Computed values

Task: estimate the transition-state theory on ωB97M-V//r²SCAN+rVV10 result for the reaction O-H* + SiH3(nBu) → O-SiH2(nBu)* + H2 (SiH3(nBu) = butylsilane) on a-Al2O3 with an OH site density of 7.2 sites/nm² (1.11 nm² slab cell, gas phase at 10 Pa) (remark: r2SCAN+rVV10 missed its lab check on sticking probabilities; a higher saddle may lie on the way; one patch of a glass that a learned potential made; the slab has a lower form).
Answer: log10(k_rev/s⁻¹) at 250 °C -4.3 and log10 of the reaction probability at 250 °C -8.8